formula & functional & M-CO stretch of atop CO [cm⁻¹] & C-O stretch of atop CO [cm⁻¹] \\
\hline
−2% strained Pd(111) at 300 °C & RPBE harmonic vibrations & 441 & 2059 \\